First-principles data

r2SCAN gives NaBH3 in P-1 a lattice constant a of 4.439 Å, a lattice constant b of 4.793 Å, a lattice constant c of 5.487 Å, a density of 1.303 g/cm³, a mean distance to the nearest neighbour of 1.444 Å and a shortest distance between two atoms of 1.236 Å.